Computed values

Within HISS, a non-defective Si-O bond near the SiO2-on-GaN interface (polar faces) (1.3 Å into the amorphous SiO2 from interface 1, the Ga face, (0001), of GaN against SiO2, total charge 0, reaction: Si-O + NH3 → Si-NH2 + H-O) (remark: one path at one site in one model; not checked against measurements) is found to have an apparent activation energy relative to the separated neutral site and gas-phase NH3 of 2.07 eV and an EFS − E(site⁰) − E(NH3, gas) of -1.15 eV.
a regular Si-O bond near the o-Hf0.5Zr0.5O2(100)/a-SiO2 interface (0.6 Å into the amorphous SiO2 from interface 1, total charge 0, reaction: among the atoms of Si-O + NH3, a step that breaks Hf-O, Hf-O and N-H and forms Hf-O and O-H) was studied in RPBE (remark: one path at one site in one model; a more direct path may be much lower; not checked against measurements), where its apparent activation energy relative to the separated neutral site and gas-phase NH3 equals 1.87 eV.